Calculated properties

Within r2SCAN, Sr₂AuN [R3̄m, #166] is found to have a Pugh's ratio B/G of 1.84, a vl of 3.54 km s⁻¹, a shear wave velocity of 1.99 km s⁻¹, a Debye sound velocity vD of 2.21 km s⁻¹, a Debye temperature TD of 228 K and a minimum lattice thermal conductivity of 0.50 W/mK.
La₂Mg₁₂In₇ [P3̄, #147] was studied in r2SCAN (remark: metallic, and in good metals electrons carry most of the heat), where its Pugh's ratio B/G equals 3.15, its vl equals 3.87 km s⁻¹, its shear wave velocity equals 1.83 km s⁻¹, its Debye sound velocity vD equals 2.06 km s⁻¹, its Debye temperature TD equals 209 K and its minimum lattice thermal conductivity equals 0.49 W/mK.
Within r2SCAN+U, V4O7F5 [P1] is found to have a Pugh's ratio B/G of 0.79, a vl of 5.14 km s⁻¹, a shear wave velocity of 3.53 km s⁻¹, a Debye sound velocity vD of 3.84 km s⁻¹, a Debye temperature TD of 498 K and a minimum lattice thermal conductivity of 1.3 W/mK.
Ca₂MgZn₄Si₃ [P4̄m2, #115] was studied in r2SCAN (remark: metallic, and in good metals electrons carry most of the heat), where its Pugh's ratio B/G equals 1.37, its vl equals 5.85 km s⁻¹, its shear wave velocity equals 3.55 km s⁻¹, its Debye sound velocity vD equals 3.93 km s⁻¹, its Debye temperature TD equals 443 K and its minimum lattice thermal conductivity equals 1.0 W/mK.